Calculated properties

compound	case	method	remark	BE(Rh 3d5/2) relative to the Fermi edge with single-line experimental calibration [eV]	E$_{B}$(Rh 3d5/2) − E$_{B}$(substrate Rh 3d5/2) [eV]	ΔBE_initial(Rh 3d5/2) vs. substrate peak [eV]	final-state contribution to the Rh 3d5/2 core-level shift relative to the substrate peak [eV]
adsorbate-free Rh(111)	surface Rh atom (bonded to 9 Rh, and to W of the adsorbate; 0.2 Å above the adsorbate-free surface's top heavy atom) beside the adsorbed product of the step WF6 → WF5* + F*, coverage 1.01 × 10¹⁴ cm⁻²	r2SCAN ΔSCF on r2SCAN+rVV10 geometries	its lab check passed, but had no case like this; the product may have lower forms	307.51	0.29	-0.22	0.51